Calculated properties

Si2CGe in Pmc21, neutral C vacancy (site 2 of 2), 32-atom cell, from the pure elements | MACE-MPA-0 (machine-learned potential) (remark: doubtful: it relaxed to a cell whose proportions differ from the given one's by over 8%) | formation enthalpy 0.55 eV
CaMgSi2P4(100) in #82, 6.3 Å thick film | optB88-vdW | IP 5.73 eV
LaIrGe in #194 | PET-OMAD-S (machine-learned potential) | elastic stiffness coefficient c11 150.8 GPa | elastic stiffness coefficient c12 166.1 GPa | elastic stiffness coefficient c13 82.32 GPa | elastic stiffness coefficient c33 86.77 GPa | elastic stiffness coefficient c44 15.73 GPa
Y2ScAlO6(010) in #14, 8.3 Å thick film | DFT (r2SCAN) | CBM depth below vacuum 2.30 eV
BaAu2(110) in #141, 9.4 Å thick film | DFT (r2SCAN) | vacuum work function 2.67 eV
MnIr2Al3 in #123, substitutional Pb on the Al site (PbAl) (8-fold site), site fraction 1/12 | MS-B86bl | density of states within about 0.4 eV of the Fermi energy 0.309 states/eV per atom | spin polarization P close to the Fermi level -18.42 % | net magnetic moment of the simulation cell (spin only) 10.58 Bohr magnetons | largest on-site spin moment 2.740 Bohr magnetons
Y2C (yttrium hypocarbide), (001) film, t ≈ 8 Å, outermost Y atoms replaced with Sc | MS0 | density of states within about 0.2 eV of the Fermi energy 0.559 states/eV per atom
Pt2Ni8Ga(100) in #12, 12.3 Å thick film | DFT (PBEsol) | specific surface energy 2.70 J/m2
LaAlTa2O8 in #8, neutral native Al interstitial (Al_i), 24-atom supercell | optB86b-vdW | net magnetic moment of the simulation cell (spin only) 0.980 Bohr magnetons | largest on-site spin moment 0.288 Bohr magnetons
BaPdCuSi in R3m, Ag substituting for Cu, 12.5% Ag | DFT (r2SCAN) | unit-cell parameter a 4.278 Å | unit-cell edge length c 16.95 Å | average bond length at the dopant site (6 nearest neighbors) 2.669 Å | atomic volume change ΔΩ/Ω0 0.851 %
VP4 (vanadium tetraphosphide) in #15, (001) surface plane, 10.8 Å thick film | DFT (LDA) (remark: doubtful: it includes the strain energy of another functional's geometry) | specific surface energy 1.23 J/m2
La2ReO5(100) in #87, 8.9 Å thick film | vdW-DF2 | IP 3.04 eV
Mn3Ru2CoAs3(010) in #38, 11.0 Å thick film | DFT (PBEsol) | density of states within about 0.2 eV of the Fermi energy 0.743 states/eV per atom | spin polarization P close to the Fermi level -22.91 % | largest on-site spin moment 3.590 Bohr magnetons
TiMn2Pt3 in Cmmm | DFT (r2SCAN) (remark: not the ground state; doubtful) | volume per atom 15.0 A^3/atom
hafnon (hafnium(IV) silicate), substitutional Sn on the Si site (SnSi), site fraction 1/8 | DFT (LDA) | calculated largest gap near EF 4.236 eV | calculated E_LUMO − E_HOMO 4.236 eV [observed: undoped HfSiO4 (amorphous): band gap = 6.0 eV]
KCuTe in P63/mmc | DFT (LDA) (remark: doubtful: it includes the strain energy of another functional's geometry) | ΔHf -0.50 eV/atom